* PtSiS in Pbca: r2SCAN+rVV10 modulus of elasticity in shear 84 GPa, modulus of elasticity in tension 214 GPa
* ScAs in P6<sub>3</sub>/mmc: HSEsol total magnetic moment per atom 0.00 μB per atom
* Rb<sub>3</sub>C<sub>6</sub>F<sub>2</sub> in P-3m1: r2SCAN meta-GGA formation energy -1.06 eV/atom
* In<sub>5</sub>As<sub>3</sub>S<sub>3</sub> in Pmm2: phonons at Γ and the response to a field (r2SCAN+rVV10) total (electronic + ionic) dielectric constant passed to AMSET 12.7, effective phonon energy for polar optical scattering 22 meV
* hollandite TiO<sub>2</sub> in I4/m: HSE06 hybrid DFT theoretical E<sub>g</sub>^dir 4.25 eV; vs experiment: TiO2 (anatase, I41/amd): smallest direct gap = 3.5 eV
* Ta<sub>2</sub>Se in C2/m: r2SCAN meta-GGA formation energy -0.48 eV/atom
* Rb2CuPd2S4 in Fmmm: HSE06 hybrid DFT theoretical band-gap energy 1.49 eV
* PtNi<sub>3</sub>O<sub>7</sub> in P-1: a learned potential, on a structure that the potential relaxed and DFT didn't V<sub>MLIP</sub> (MLIP-relaxed geometry, not DFT-relaxed) 9.44 Å³ per atom, energy of formation ΔE<sub>f</sub> from a machine-learned interatomic potential at the geometry optimized with that potential rather than DFT -0.787 eV/atom, ΔE<sub>MLIP</sub> vs. competing phases (MLIP-relaxed, not DFT-relaxed) 81 meV atom⁻¹
* AlAuMg<sub>2</sub>O<sub>4</sub> in P2/m: r2SCAN with independent particles and HSE06's gap, at long wavelengths Δn(ω→0) in the IPA 0.297, index of refraction n(λ → ∞) at the independent-particle level 2.20
* Ir<sub>3</sub>LuSi<sub>7</sub> in R-3c: r2SCAN meta-GGA bulk elastic modulus 193 GPa
* GeSiB<sub>5</sub> in Cm: G0W0 with the Wannier-Mott model (from r2SCAN) (remark: with the binding by the Wannier-Mott model) lowest direct exciton energy (G0W0+BSE) 2.68 eV
* Mn<sub>2</sub>Ni<sub>3</sub>Mg<sub>8</sub>O<sub>13</sub> in P-1: r2SCAN+U total magnetic moment per atom 0.00 μB per atom
* TiAl<sub>2</sub>O<sub>5</sub> in Pnma: r2SCAN meta-GGA modulus of elasticity in shear 104 GPa, modulus of elasticity in tension 267 GPa; vs experiment: TiAl2O5 (Cmcm): Young's modulus = 18 GPa (300 to 1260 K, mean over range, likely microcracked ceramic)
* Ba2AgO3 in Immm: DFT (PBEsol) modulus of elasticity in shear 40 GPa, modulus of elasticity in tension 104 GPa
* Cs<sub>3</sub>P<sub>3</sub>O<sub>2</sub>F<sub>16</sub> in P-1: r2SCAN+rVV10 cell volume per atom 15.5 Å³ per atom
* Tl2Ca2O5 in C2/m: r2SCAN meta-GGA volumetric mass density 7.40 g/cm³, signed distance to the hull of all other phases (positive above) 13 meV atom⁻¹, atomization energy per atom 4.36 eV/atom